Computed values

beta-Lu2O7Si2; r²SCAN; rms displacement of O along the a axis at 298 K: 0.080 Å; √⟨u_b²⟩ of O at 298 K: 0.094 Å; 298 K rms displacement ⟨u_c²⟩^(1/2) of oxygen atoms: 0.086 Å
Cu2MgIn2S5 in Cm; r²SCAN; rms displacement of Cu along the a axis at 298 K: 0.135 Å; √⟨u_b²⟩ of Cu at 298 K: 0.131 Å; 298 K rms displacement ⟨u_c²⟩^(1/2) of copper atoms: 0.142 Å; rms displacement of Mg along the a axis at 298 K: 0.115 Å; √⟨u_b²⟩ of Mg at 298 K: 0.115 Å; 298 K rms displacement ⟨u_c²⟩^(1/2) of magnesium atoms: 0.116 Å